## monoclinic Mg6SeS5 in C2/m, no. 12, F_Se defect
DD-RSH-CAM results
E(+1/0) - E_VBM: 3.77 eV
E_CBM - E(+1/0): 0.37 eV
E(0/-1) - E_VBM: 3.77 eV
E_CBM - E(0/-1): 0.37 eV

## orthorhombic MgCd2S3 in Imm2, no. 44, S_Cd defect
hybrid DFT (HSE06) results
E(+2/+1) - E_VBM: 0.20 eV
E_CBM - E(+2/+1): 2.58 eV
E(+1/0) - E_VBM: 0.77 eV
E_CBM - E(+1/0): 2.01 eV
E(0/-1) - E_VBM: 2.04 eV
E_CBM - E(0/-1): 0.74 eV

## bixbyite In2O3, Zn_In–N_O pair
PBE0 results
remark: at or just beyond a band edge in HSE06
E(-1/-2) - E_VBM: 3.17 eV
E_CBM - E(-1/-2): 0.13 eV

## rhombohedral CdGaSbS in R3m, no. 160, Si_Ga defect
DD-RSH-CAM results
E(+1/0) - E_VBM: 1.00 eV
E_CBM - E(+1/0): 0.01 eV

## HfZrO4 in Pc, Ta on Hf's site next to Y on Hf's site, an ordered alloy
PBE0 results
E(+1/0) - E_VBM: 0.79 eV
E(0/-1) - E_VBM: 5.22 eV

## La2Ti2SiO9 in C2/m, Ti vacancy, site 4g at 0 0.24 0
hybrid DFT (HSE06) results
E(+4/+3) - E_VBM: 0.13 eV
E_CBM - E(+4/+3): 4.13 eV
E(+3/+2) - E_VBM: 0.18 eV
E_CBM - E(+3/+2): 4.07 eV
E(+2/+1) - E_VBM: 1.09 eV
E_CBM - E(+2/+1): 3.16 eV

## monoclinic CaV2O6 in C2/m, no. 12, Si_V defect
hybrid DFT (HSE06) results
E(0/-1) - E_VBM: 2.28 eV
E_CBM - E(0/-1): 2.23 eV

## orthorhombic Mg2SiO4 in Cmc2_1, no. 36, Li_Mg defect, on the 4a site, fractional coordinates 0, 0.36, 0.17
r2SCAN with HSE06 band edges results
remark: further charges may be stable
E(0/-1) - E_VBM: 1.50 eV
E_CBM - E(0/-1): 5.24 eV

## monoclinic Zn2P2S6 in C2/m, no. 12, F_S defect, 8j, frac. coords. 0.25 0.33 0.25
hybrid DFT (HSE06) results
E(+1/-1) - E_VBM: 1.53 eV
E_CBM - E(+1/-1): 1.65 eV

## orthorhombic Sr5CaAl2O8F2 in Fmm2, no. 42, Cr_Al defect
r2SCAN with HSE06 band edges results
E(+3/+2) - E_VBM: 0.56 eV
E_CBM - E(+3/+2): 5.43 eV
E(+2/+1) - E_VBM: 1.57 eV
E_CBM - E(+2/+1): 4.42 eV
E(+1/0) - E_VBM: 3.27 eV
E_CBM - E(+1/0): 2.73 eV

## pyrochlore Sc2Si2O7 in Fd-3m, no. 227, Vac_O defect, 48f site at (0.43, 0.12, 0.12)
r2SCAN with HSE06 band edges results
remark: further charges may be stable
E(+2/+1) - E_VBM: 4.07 eV
E_CBM - E(+2/+1): 1.61 eV
E(+1/0) - E_VBM: 4.08 eV
E_CBM - E(+1/0): 1.60 eV

## chalcopyrite CuBS2, Vac_S defect
DD-RSH-CAM results
remark: further charges may be stable
E(+2/0) - E_VBM: 1.18 eV
E_CBM - E(+2/0): 1.94 eV
E(0/-1) - E_VBM: 1.72 eV
E_CBM - E(0/-1): 1.40 eV
E(-1/-2) - E_VBM: 2.63 eV
E_CBM - E(-1/-2): 0.49 eV

## cubic spinel ZnIn2O4, In_i defect
hybrid DFT (HSE06) results
remark: further charges may be stable
E(+3/+2) - E_VBM: 2.71 eV
E_CBM - E(+3/+2): 0.24 eV
E(+2/+1) - E_VBM: 2.84 eV
E_CBM - E(+2/+1): 0.11 eV
E(+1/0) - E_VBM: 2.92 eV
E_CBM - E(+1/0): 0.03 eV

## tetragonal MgHgSi2P4 in I-4, no. 82, Vac_Si defect, 2d position, fractional coordinates 0, 0.5, 0.75
hybrid DFT (HSE06) results
remark: further charges may be stable
E(-2/-4) - E_VBM: 2.11 eV
E_CBM - E(-2/-4): 0.09 eV

## monoclinic HfO2, O_i–Zr_Hf pair
DFT (r2SCAN) results
E(+2/0) - E_VBM: 0.14 eV
E(0/-2) - E_VBM: 1.64 eV

## alpha-Al2O3 in R-3c, Y on Al's site
hybrid DFT (HSE06) results
remark: at or just beyond a band edge in HSE06
E(0/-1) - E_VBM: 8.36 eV
E_CBM - E(0/-1): -0.26 eV